clean CoO(100), reaction Co* + HfCl4(g) → [1 Hf in Co's place, with 2 Cl adsorbed]* + CoCl2(g) at a top Co atom (originally bonded to 5 O), 1.42 nm² supercell; RPBE//r²SCAN+rVV10 (remark: not checked against measurements); energy change of the conversion reaction -0.97 eV
clean CuO(111), reaction Cu* + BF3(g) → [1 B in Cu's place, with 1 F adsorbed]* + CuF2(g) at a top Cu atom (originally bonded to 3 O), 1.39 nm² supercell; HSE06-D3(BJ)//r²SCAN+rVV10 (remark: not checked against measurements; r2SCAN+rVV10 distorts this crystal's cell); energy change of the conversion reaction 2.29 eV